DFT results

At the r2SCAN on HSE06 geometries level, a V_Si center in 4H-carborundum (4H polytype, charge -3, spin 1/2, on the quasi-cubic site of Si, about Cs symmetry, nucleus: C with 3 Si at 1.78 to 1.79 Å, 3.39 Å from the atom with the most spin, mean of 2 alike) shows a net spin on the atom (in its Voronoi cell) of 0.075 electrons.
At the HSE06 level, the (H_i–O_i) defect complex in m-hafnium dioxide (charge 0, spin 1/2, about C1 symmetry, nucleus: Hf with 7 O at 2.04 to 2.24 Å, 4.32 Å from the atom with the most spin) (remark: this charge is never the stable one) shows a net spin on the atom (in its Voronoi cell) of 0.003 electrons, a net p spin on the atom (in its PAW sphere) of 0.001 electrons and a net d spin on the atom (in its PAW sphere) of 0.002 electrons.
At the PBEsol on HSE06 geometries level, a V_Ga center in zinc-blende gallium(III) arsenide (F-43m, #216) (charge -1, spin 1, about C3v symmetry, nucleus: Ga with 4 As at 2.44 to 2.47 Å, 2.44 Å from the atom with the most spin, mean of 3 alike) (remark: probably depends on the cell's size) shows a net spin on the atom (in its Voronoi cell) of 0.011 electrons.
According to r2SCAN on HSE06 geometries, an Au_Si center in quartz (silicon dioxide) (P3221, #154) (charge -2, spin 1/2, about C1 symmetry, nucleus: O with 1 Si at 1.56 Å and 1 Au at 2.22 Å, 2.22 Å from the atom with the most spin) has a net spin on the atom (in its Voronoi cell) of 0.165 electrons.